Computed values

compound, space group, case, theory, remark, result
YSc4Hf, Amm2, -, DFT (PBEsol), -, θD from the mean sound velocity 300.1 K
trigonal Ca3N2(11-20) surface, P-3m1, thickness t = 9.6 Å, HSE06 hybrid DFT, -, average nearest-neighbor distance 2.315 angstrom; slab thickness between the outermost nuclei 8.113 angstrom; shortest nearest-neighbor distance 2.255 angstrom
orthorhombic Al2Co3B2(100) surface, Cmmm, thickness t = 5.8 Å, vdW-DF-C09, "doubtful: the cells may differ in a second way, such as a distortion that only some of them made, so their differences needn't come from the stated change", work function Φ 4.4 eV
orthorhombic NiCoFe14, Cmmm, "neutral V_Fe center (site 2 of 6), 32-atom simulation cell, with respect to the elemental phases", DFT (PBEsol), -, defect formation energy 2.2 eV
cubic ordered Mg0.25Zn0.75S, P-43m, "Bi_S center, sublattice concentration 1/16", DFT (PBEsol), -, net spin magnetisation per cell 0.998 μB; largest local spin magnetic moment μ_spin 0.318 μB
BaZnIn3, I4mm, -, r²SCAN+rVV10, -, electronic DOS in a window of about ±0.2 eV centered on the Fermi energy 0.330 states/eV per atom
MnTlCs2Cl6, -, "thin film exposing the (110) face, ~8 Å thick, indexed on the ordered crystal's axes", PBEsol+U, -, largest local spin magnetic moment μ_spin 3.969 μB
Mg5Zn, R32, -, r2SCAN meta-GGA, doubtful, electronic DOS in a window of about ±0.4 eV centered on the Fermi energy 0.304 states/eV per atom
orthorhombic Hf2N(001) surface, Pnnm, thickness t = 8.0 Å, HISS+SOC, -, computed band-gap energy 0.0 eV
Ag2Au7Cu, Pm, -, r2SCAN meta-GGA, -, formation energy per atom 0.0 eV atom⁻¹
tetragonal Pt4Rh5Ir, P4/mmm, "Ag_Rh center (site 2 of 3), doped with 10% silver", r2SCAN meta-GGA, -, electronic DOS in a window of about ±0.4 eV centered on the Fermi energy 1.346 states/eV per atom
orthorhombic VBiO4(010) surface, -, thickness t = 11.9 Å, DFT (PBEsol), -, computed lowest direct bandgap 2.520 eV
tetragonal CuO, P4_2/mmc, "Br_O center, sublattice concentration 1/16", r2SCAN meta-GGA, -, length of lattice vector a 2.943 angstrom; c-axis length 5.215 angstrom; ⟨d⟩ from the doped site to its 4 NNs 2.306 angstrom; change in cell volume per atom 5.263 %
trigonal Ag3LaSb2(10-10) surface, P-3m1, thickness t = 4.0 Å, DFT (PBEsol), -, surface energy σ 1.0 J m⁻²
monoclinic Pt4Y3Ge4, C2/m, "neutral V_Ge center (3-fold site), supercell size: 33 atoms", r²SCAN+D3(BJ)-ATM, -, electronic DOS in a window of about ±0.4 eV centered on the Fermi energy 0.365 states/eV per atom
cubic TaSi3Ge4, P-43m, -, SCAN, doubtful: it includes the strain energy of another functional's geometry, formation energy per atom 0.4 eV atom⁻¹
tetragonal Mn3Nb2Ta, P4/mmm, -, PET-OMat-S (machine-learned potential), -, formation energy per atom -0.2 eV atom⁻¹
tetragonal AgAuBaGe2, I-4m2, "neutral Au_i center, supercell size: 25 atoms", SCAN+rVV10, -, electronic DOS in a window of about ±0.4 eV centered on the Fermi energy 0.346 states/eV per atom
monoclinic Cu6PdPt5(001) surface, P2/m, thickness t = 6.5 Å, DFT-LDA, doubtful: it includes the strain energy of another functional's geometry, surface energy σ 2.2 J m⁻²
monoclinic VMoSe2Te2, Pm, "freestanding sheet, 3-layer-thick film", r²SCAN+rVV10, -, net magnetization 0.1 μ_B/atom
Ta3WMn2, P4/mmm, "(101) surface, 11.7 Å film", r²SCAN+rVV10, -, surface energy σ 3.2 J m⁻²
orthorhombic Cu6Co8RuFe, Fmmm, -, r2SCAN meta-GGA, -, electronic DOS in a window of about ±0.4 eV centered on the Fermi energy 0.584 states/eV per atom; spin polarization P close to the Fermi level -51.33 %; largest local spin magnetic moment μ_spin 2.991 μB
cubic Pd3V, Pm-3m, -, DFT (PBEsol), -, net magnetization 0.3 μ_B/atom
hexagonal InPtTh, P-62m, -, r2SCAN meta-GGA, -, formation energy per atom -1.1 eV atom⁻¹